Simulation summary

According to r2SCAN on HSE06 geometries, a gallium–hydrogen defect pair (Ga_Al–H_i) in Al1 N1 (charge 0, spin 1/2, about Cs symmetry, nucleus: N with 3 Al at 1.88 to 1.92 Å, 1 Ga at 1.95 Å and 1 H at 2.12 Å, 2.12 Å from the atom with the most spin, mean of 2 alike) (remark: this charge is never the stable one) has a quadrupole coupling eQVzz/h of ¹⁴N of 0.95 MHz and a net spin on the atom (in its Voronoi cell) of 0.062 electrons.
According to LC-ωPBE-D3(BJ)/SMD//B3LYP-D4 with no outer waters, the complexation of aqueous Zr(OH)4(H2O)2 by C6H9NO6 to form Zr(C6H6NO6)(OH)(H2O)3 plus 2 H2O (ligand, in any protonation state: nitrilotriacetate) (remark: not checked against measurements, and ωB97M-V/SMD's mean absolute error on binding constants is 9.3 log units) has a log10 of the equilibrium constant at 25 °C of 22.4.
At the DFT-LDA level, zinc blende Al0.67Sc0.33N with C on 4.17% of the anion sites and O on 4.17% of the anion sites (cell and ions relaxed to zero stress, single Al32Sc16C2N44O2 SQS cell) (remark: not checked against measurements) shows a lattice constant a of 4.502 Å.
According to HSE06 ΔSCF on r2SCAN+rVV10 geometries, an N atom (bonded to 2 C and Sn, and to Zr of the surface; one of 2 alike) of intact adsorbed Sn(NMe2)4 on ZrO2(-111) (monoclinic, hydroxylated, bridging OH at 4.5 nm⁻²) (surface coverage 0.75 nm⁻²) (remark: its lab check passed, but had no case like this; a bond of the surface opens) has a core-level N 1s binding energy (from the vacuum level of the adsorbate-free surface, calibrated to one measured line) of 403.02 eV.
According to r2SCAN meta-GGA, W dopant on the Si sublattice at the C core of the 30° Shockley partial on the basal plane in C1 Si1 (space group P63mc) (4H polytype, Burgers vector 1/3⟨1-100⟩, line along ⟨11-20⟩, glide plane (0001), core structure: glide set, with its core atoms paired along the line, one defect per 12.3 Å of line) (remark: this method missed its lab check in Si) has a binding energy to the dislocation (positive if they attract, Fermi level 0.44 eV above the valence band) of 1.15 eV and a binding energy to the dislocation (positive if they attract, Fermi level 1.85 eV above the valence band) of 1.97 eV.
At the HSE06 on r2SCAN geometries level, bromine-doped CdTe (F-43m) with a dopant concentration of 9.0×10²⁰ atoms/cm³ (6.25% of the tellurium replaced) (neutral dopants in a periodic supercell, lattice constants fixed at the undoped r2SCAN+rVV10 values, without SOC) (remark: this method missed its lab check; the sampled k-points may miss some valleys) shows a rise of the absorption edge (undoped host with as many electrons in jellium) of 1.288 eV, an optical effective mass (undoped host with as many electrons in jellium) of 0.354 m_e and a unscreened plasma energy (undoped host with as many electrons in jellium) of 1.88 eV.
According to rev-vdW-DF2, the reaction NiCp(NO)* → Ni(Cp)* + NO* on Al/Ni-terminated NiAl(110) precovered with 22.4 Ni per nm² (cell cross-section 0.94 nm^2) (remark: this method missed its lab check on clean surfaces' barriers; the surface itself rearranges; the layer rearranges into a higher form than its reference, and a lower one may exist; an adsorbed state may be short-lived) has an activation barrier from the adsorbed reactant of 0.41 eV.
According to DD-PBE0 + transition-state theory with r2SCAN prefactors, hydrogen interstitial (H_i) in a-In-Ga-Sn-O with In:Ga:Sn = 4:1:1 (realization no. 1 of the 155-atom cell) (remark: a learned potential made the glass; the activation energy is too high, to judge by measurements on In-Ga-Zn oxides) has a log10 of the defect's diffusivity in cm²/s (charge +1, at 100 °C) of -18.4, a log10 of the defect's diffusivity in cm²/s (charge +1, at 200 °C) of -14.9, a log10 of the defect's diffusivity in cm²/s (charge +1, at 300 °C) of -12.6 and a log10 of the defect's diffusivity in cm²/s (charge +1, at 400 °C) of -11.0.